Computed values

With PBEsol on HSE06 geometries, we obtain for a Si dangling bond (backed by three Si, a centre of the Pb family) (charge 0; spin moment 1 μB; 2.2 Å into the Si from the interface; nearest its centre are Si at 0.0 Å, Si at 2.3 Å and Si at 2.3 Å) in a stack of SiO$_2$-covered Si(110) (model #2) (remark: atoms' shifts narrowly missed their lab check; one small model of the interface) a defect-induced initial-state Si 2p binding-energy shift averaged over 3 atoms 3.7 Å from the defect center of -0.01 eV, a defect-induced initial-state O 1s binding-energy shift averaged over 2 atoms 3.8 Å from the defect center of -0.01 eV, a defect-induced initial-state Si 2p core-level shift for one atom 3.8 Å from the defect center of 0.00 eV, a defect-induced initial-state Si 2p binding-energy shift averaged over 2 atoms 3.9 Å from the defect center of 0.00 eV and a defect-induced initial-state O 1s core-level shift for one atom 4.1 Å from the defect center of -0.01 eV.